Q: What does r2SCAN give for Ba2ZnF6 (Cmce)?
A: The formation energy from the elements is -3.67 eV/atom.

Q: What does r2SCAN give for MnSc4Se7 (#8)?
A: The formation energy from the elements is -1.71 eV/atom.

Task: estimate the r2SCAN result for Mg2VO4 (#139).
Answer: formation energy from the elements -2.50 eV/atom

Q: What does r2SCAN give for BiRuO4 (#14)?
A: The formation energy from the elements is -1.19 eV/atom.